Computed values

According to r2SCAN ΔSCF, Mg on Zr's site next to a vacancy of O in monoclinic ZrO2 in P21/c (charge -2, on the O site with 4 Zr at 2.15 to 2.27 Å, atom: Mg with 6 O at 2.02 to 2.43 Å, part of the defect) (remark: such values missed their lab check, which had only other elements; the frozen core may make Mg's shifts 10 to 20% too large) has a core-level Mg 2p binding-energy shift (relative to Mg on Zr's site at charge -2) of -0.17 eV, an initial-state part of the Mg 2p shift (relative to Mg on Zr's site at charge -2) of 0.02 eV and a final-state (screening) part of the Mg 2p shift (relative to Mg on Zr's site at charge -2) of -0.19 eV.